DFT results

At the r2SCAN molecular dynamics level, the recoil ejection of In from the surface of bare In0.5Ga0.5As(110) (kick along the outward normal to the In atom, which has 3 In-As bonds to the surface and lies 0.71 Å below the highest atom, 1.46 nm² cell at 0 K, one trajectory after a recoil of 6.059 eV) shows a kinetic energy of the In along the normal (at 147.81 fs) of 1.96 eV, a kinetic energy of the In along the normal (at 179.23 fs) of 1.50 eV, a kinetic energy of the In along the normal (at 208.63 fs) of 1.18 eV and a kinetic energy of the In along the normal (at 244.63 fs) of 0.97 eV.